Computed values

| Formula | Space group | Case | Method | Result |
|---|---|---|---|---|
| YCaSi$_{4}$ | I$\bar{4}$m2, No. 119 | - | DFT (r2SCAN) | median-to-maximum ratio of the plasma frequencies along the three principal axes 1; solar absorptance α$_{s}$ (flat surface) 41 %; daylight transmittance at a film thickness of 10 nm 26 %; plasmonic quality factor −ε$_{1}$/ε$_{2}$ at 250 nm 0.43; optical reflectivity at a wavelength of 250 nm 49 %; absolute reflectance anisotropy between polarizations at 250 nm 9 points |
| Ga3Al5O12 | P1 | elements: metals | hybrid DFT (HSE06) | formation energy of the most stable exchange antisite pair -0.07 eV |
| CaNi$_{2}$V$_{2}$O$_{18}$P$_{4}$ | Pmc2$_{1}$, No. 26 | - | r2SCAN+U | cell volume per atom 12.4 Å3/atom |
| Zn$_{2}$BaAs$_{2}$ | P$\bar{3}$m1, No. 164 | temperature: 300 | DFT (r2SCAN) | κ$_{L}$ along the highest-κ direction at 300 K (r2SCAN, BTE) 4.51 W/(m K); average LTC at 300 K excluding isotope scattering, from r2SCAN Boltzmann transport calculations 4.02 W/(m K); four-phonon contribution to the total scattering rate of heat-carrying phonons at 300 K (BTE, r2SCAN) 8.5 %; phonon MFP at 50% of cumulative κ$_{L}$ at 300 K from the Boltzmann transport equation with r2SCAN 40.0 nm; r2SCAN-BTE κ$_{l}$ ∥ a at 300 K 4.51 W/(m K); r2SCAN lattice thermal conductivity κ$_{L}$ in the b direction at 300 K from the phonon Boltzmann equation 4.51 W/(m K) |